DFT results

Compound	Case	Theory	Remark	Result
H-transfer step from adsorbed CH2C to the Rh(100) surface, CH2C* → CHC* + H*	-	harmonic transition-state theory on rev-vdW-DF2	this method missed its lab check on barriers	lg(k_fwd/s⁻¹) at 200 °C 9.2; lg(k_fwd/s⁻¹) at 300 °C 9.9; lg(k_fwd/s⁻¹) at 400 °C 10.4; log10 of the reverse rate constant in s⁻¹ at 300 °C, per site at unit coverages 7.2
reaction chd* → cyclo[CH2CHCHCHCHCH]* + H* on Ru(0001) precovered with 2.9 tmm per nm²	1.02 nm² cell, chd: 1,3-cyclohexadiene, tmm: trimethylenemethane	harmonic transition-state theory on r2SCAN+rVV10//rev-vdW-DF2	the same calculation in rev-vdW-DF2 missed its lab check on clean surfaces' barriers; may be too fast, as any rise to the separated fragments isn't counted	lg(k_fwd/s⁻¹) at 200 °C 6.1; lg(k_fwd/s⁻¹) at 300 °C 6.7; lg(k_fwd/s⁻¹) at 400 °C 7.1; log10 of the reactive uptake coefficient at 300 °C, excluding site blocking by the layer -5.6
decomposition of adsorbed Al(N(CH3)2)F to adsorbed AlF and N(CH3)2 on the Al/Ru termination of RuAl(110)	-	harmonic transition-state theory on r2SCAN+rVV10//rev-vdW-DF2	the same calculation in rev-vdW-DF2 missed its lab check on barriers; the slab's lower magnetic state isn't used	lg(k_fwd/s⁻¹) at 200 °C 8.1; lg(k_fwd/s⁻¹) at 300 °C 8.8; lg(k_fwd/s⁻¹) at 400 °C 9.3; log10 of the reverse rate constant in s⁻¹ at 300 °C, per site at unit coverages 10.8
loss of a C atom from CHCC* to the Hf/N-terminated HfN(100) surface, leaving CHC* + C*	-	harmonic transition-state theory on r2SCAN+rVV10//rev-vdW-DF2	the same calculation in rev-vdW-DF2 missed its lab check on barriers; the barrier may be too low, as DFT didn't follow the whole path; a much lower path may exist	lg(k_fwd/s⁻¹) at 200 °C -8.7; lg(k_fwd/s⁻¹) at 300 °C -4.9; lg(k_fwd/s⁻¹) at 400 °C -2.3; log10 of the reverse rate constant in s⁻¹ at 300 °C, per site at unit coverages 4.1
Si3H8* → SiH3SiH2SiH2* + H* on Co/Si-terminated CoSi(100) with 3.4 preadsorbed CO per nm²	simulation cell of 1.17 nm² in the surface plane	harmonic transition-state theory on optB88-vdW//rev-vdW-DF2	the same calculation in rev-vdW-DF2 missed its lab check on clean surfaces' barriers; it may split as it lands	lg(k_fwd/s⁻¹) at 200 °C 12.0; lg(k_fwd/s⁻¹) at 300 °C 12.4; lg(k_fwd/s⁻¹) at 400 °C 12.6
SiICH2CHCH2* → SiCH2CHCH2* + I* on the Ni/Si-terminated NiSi(010) surface (lattice parameters b < a < c)	-	harmonic transition-state theory on r2SCAN+rVV10//rev-vdW-DF2	the same calculation in rev-vdW-DF2 missed its lab check on barriers	lg(k_fwd/s⁻¹) at 200 °C 10.6; lg(k_fwd/s⁻¹) at 300 °C 10.9; lg(k_fwd/s⁻¹) at 400 °C 11.1; log10 of the reverse rate constant in s⁻¹ at 300 °C, per site at unit coverages 10.1
reaction Ir(EtCp)(chd)* → Ir(cyclo[C(CHCH3)CHCHCHCH])(chd)* + H* on Ir(111) precovered with 3.7 NH per nm²	1.61 nm² cell, chd: 1,3-cyclohexadiene	harmonic transition-state theory on r2SCAN+rVV10//rev-vdW-DF2	the same calculation in rev-vdW-DF2 missed its lab check on clean surfaces' barriers; the layer has a lower arrangement that the search missed; the search may have missed a lower arrangement of the layer; may be too fast, as any rise to the separated fragments isn't counted	lg(k_fwd/s⁻¹) at 200 °C 3.2; lg(k_fwd/s⁻¹) at 300 °C 4.9; lg(k_fwd/s⁻¹) at 400 °C 6.1
loss of one H atom from adsorbed CH3OH to the Mo(321) surface, leaving CH3O* and H*, at a fluorine precoverage of 10.8 atoms per nm²	simulation cell of 1.11 nm² in the surface plane	harmonic transition-state theory on r2SCAN+rVV10//rev-vdW-DF2	the same calculation in rev-vdW-DF2 missed its lab check on clean surfaces' barriers	lg(k_fwd/s⁻¹) at 200 °C 9.2; lg(k_fwd/s⁻¹) at 300 °C 10.0; lg(k_fwd/s⁻¹) at 400 °C 10.5; log10 of the reverse rate constant in s⁻¹ at 300 °C, per site at unit coverages 0.5
the reaction SiH2I* → SiH2* + I* on Si-terminated ZrSi2(021) (axes c < a < b)	-	harmonic transition-state theory on rev-vdW-DF2	this method missed its lab check on barriers; a pose with a barely broken bond is lower	lg(k_fwd/s⁻¹) at 200 °C 11.7; lg(k_fwd/s⁻¹) at 300 °C 12.0; lg(k_fwd/s⁻¹) at 400 °C 12.2
reaction Cu(vtms)* → Cu* + vtms* on Al/Cu-terminated θ-CuAl2(101)	vtms: vinyltrimethylsilane, SiC5H12	harmonic transition-state theory on RPBE//rev-vdW-DF2	the saddle has no imaginary mode on a rigid slab	lg(k_fwd/s⁻¹) at 200 °C 7.3; lg(k_fwd/s⁻¹) at 300 °C 8.1; lg(k_fwd/s⁻¹) at 400 °C 8.7; log10 of the reverse rate constant in s⁻¹ at 300 °C, per site at unit coverages 7.9
reaction cyclo[CH(SiI)CHCHCHCH]* → cyclo[CH(Si)CHCHCHCH]* + I* on Si/Ti-terminated C54-TiSi2(131) (axes a < b < c)	-	harmonic transition-state theory on RPBE//rev-vdW-DF2	-	lg(k_fwd/s⁻¹) at 200 °C 8.6; lg(k_fwd/s⁻¹) at 300 °C 9.2; lg(k_fwd/s⁻¹) at 400 °C 9.7; log10 of the reverse rate constant in s⁻¹ at 300 °C, per site at unit coverages -1.9
reaction AlH(N(CH3)2)2* → AlH(N(CH3)2)* + N(CH3)2* on Al-terminated D023-ZrAl3(110)	-	harmonic transition-state theory on RPBE//rev-vdW-DF2	-	lg(k_fwd/s⁻¹) at 200 °C 5.9; lg(k_fwd/s⁻¹) at 300 °C 7.3; lg(k_fwd/s⁻¹) at 400 °C 8.3; log10 of the reverse rate constant in s⁻¹ at 300 °C, per site at unit coverages 5.5; log10 of the reactive sticking probability at 300 °C 0.0
reaction NiH(tmeda)Cl* + H* → Ni(tmeda)Cl* + H2* on Al-terminated NiAl(100)	tmeda: tetramethylethylenediamine	harmonic transition-state theory on r2SCAN+rVV10//rev-vdW-DF2	the same calculation in rev-vdW-DF2 missed its lab check on barriers; the saddle has no imaginary mode on a rigid slab	log10(k_f/s⁻¹) at 200 °C, per site at unit coverages -6.0; log10(k_f/s⁻¹) at 300 °C, per site at unit coverages -2.6; log10(k_f/s⁻¹) at 400 °C, per site at unit coverages -0.2; log10 of the reverse rate constant in s⁻¹ at 300 °C, per site at unit coverages 5.4
the reaction SiH3SiHSiH2* → SiH2SiH* + SiH3* on Co/Si-terminated CoSi2(110)	-	harmonic transition-state theory on optB88-vdW//rev-vdW-DF2	the same calculation in rev-vdW-DF2 missed its lab check on barriers; the saddle is mainly another motion than the bond's breaking	lg(k_fwd/s⁻¹) at 200 °C 11.6; lg(k_fwd/s⁻¹) at 300 °C 11.7; lg(k_fwd/s⁻¹) at 400 °C 11.7; log10 of the reverse rate constant in s⁻¹ at 300 °C, per site at unit coverages 5.1
the reaction Al(CH3)Cl* → AlCl* + CH3* on Al-terminated Ni2Al3(10-11)	-	harmonic transition-state theory on optB88-vdW//rev-vdW-DF2	the same calculation in rev-vdW-DF2 missed its lab check on barriers; the barrier may be too low, as DFT didn't follow the whole path	lg(k_fwd/s⁻¹) at 200 °C 7.7; lg(k_fwd/s⁻¹) at 300 °C 8.5; lg(k_fwd/s⁻¹) at 400 °C 9.1; log10 of the reverse rate constant in s⁻¹ at 300 °C, per site at unit coverages 5.2